Ru4Rh5 in I4/mmm by r²SCAN -> ρ 12.43 g/cc, energy above the convex hull of competing phases 24 meV per atom, atomisation energy per atom 5.80 eV per atom, D(EF) 0.90 per eV per atom
Cs2TlBiSe3 in P213 by r2SCAN+rVV10 -> weighted surface energy of the Wulff shape 0.26 J/m^2, energy of formation of a 5 nm nanocrystal -0.811 eV per atom